| compound | space group | method | result |
|---|---|---|---|
| Li₂V₃F₈ | No. 22 | r2SCAN+rVV10 | mass density 3.49 g/cm^3; energy relative to competing phases 53 meV per atom; atomization energy per atom 4.98 eV per atom |
| CuPt-ordered In₂AsP | - | r2SCAN+rVV10 | net magnetic moment μ 0.00 μB per atom |
| Tb7OsPt | Cc | r²SCAN | mass density 9.82 g/cm^3; energy relative to competing phases 13 meV per atom; electronic DOS g(EF) 0.94 per eV per atom |
| Li2Fe3VO8 | Imm2 | HSE | maximum atomic magnetic moment μ_max 3.83 μ_B; magnetization 0.41 T; min(E_non-FM) − EFM -225 meV per magnetic atom |